First-principles data

Crystal; Symmetry; System; Functional; Remark; Result
cubic Rb₂PdH₆; Fm3̄m, cubic; under biaxial strain of +1% in the (001) plane, other dimensions fixed; DFT (PBEsol); -; "E_strain 0.348 meV atom⁻¹; average in-plane stress (σxx + σyy)/2 (tensile > 0) 0.335 GPa"
orthorhombic GaAlPAs; Pmm2, orthorhombic; +2.25% isotropic strain within the (100) plane; SevenNet-l3i5+D3(BJ) (machine-learned potential); -; "E_strain 9.596 meV atom⁻¹; average in-plane stress (σxx + σyy)/2 (tensile > 0) 3.158 GPa"
hexagonal BaRh₃Zn₂; P6/mmm, hexagonal; -3.6% isotropic strain within the (0001) plane; hybrid DFT (HSE06); -; "E_strain 30.41 meV atom⁻¹; average in-plane stress (σxx + σyy)/2 (tensile > 0) -8.100 GPa"
rhombohedral Al₂PAs; R3m, rhombohedral; -2.4% isotropic strain within the (101̄0) plane; GFN1-xTB (tight binding); -; "E_strain 10.08 meV atom⁻¹; average in-plane stress (σxx + σyy)/2 (tensile > 0) -3.201 GPa"
orthorhombic Li₅NBr₂; Immm, orthorhombic; +1.5% isotropic strain within the (001) plane; DFT (r2SCAN); -; "E_strain 1.583 meV atom⁻¹; average in-plane stress (σxx + σyy)/2 (tensile > 0) 1.214 GPa"
orthorhombic NbV₂P; Cmcm, orthorhombic; -3% isotropic strain within the (001) plane; PET-OMat-S (machine-learned potential); -; "E_strain 28.45 meV atom⁻¹; average in-plane stress (σxx + σyy)/2 (tensile > 0) -11.41 GPa"
cubic Cr₃Ge; Fm3̄m, cubic; +0.5% isotropic strain within the (111) plane; DFT (LDA); doubtful; "E_strain 0.797 meV atom⁻¹; average in-plane stress (σxx + σyy)/2 (tensile > 0) 2.174 GPa"
tetragonal CdZrN₂; I4₁/amd, tetragonal; [001] axis strained by +1.5%, remaining dimensions unchanged; DFT (PBEsol); -; "E_strain 1.261 meV atom⁻¹; uniaxial tensile stress (negative in compression) 2.638 GPa"
K6Fe2O5; Cm; +1.6% uniaxial strain along [001], other dimensions held; SevenNet-l3i5 (machine-learned potential); -; "E_strain 0.675 meV atom⁻¹; uniaxial tensile stress (negative in compression) 0.628 GPa"
pyrochlore Y₂Mo₂O₇; -; +0.8% strain applied along the [001] axis; SevenNet-l3i5 (machine-learned potential); -; "E_strain 0.459 meV atom⁻¹; uniaxial tensile stress (negative in compression) 1.437 GPa"
cubic Cu₃N; Pm3̄m, cubic; [001], [110] shear strain component = +1.8%; DFT (PBEsol); -; "E_strain 0.211 meV atom⁻¹; shear stress 0.351 GPa"
monoclinic Ga₇AlAs₂Sb₆; Pm, monoclinic; under biaxial strain of +2.4% in the (001) plane, other dimensions fixed; PET-OMAD-S+D3(BJ) (machine-learned potential); -; "E_strain 11.19 meV atom⁻¹; average in-plane stress (σxx + σyy)/2 (tensile > 0) 2.704 GPa"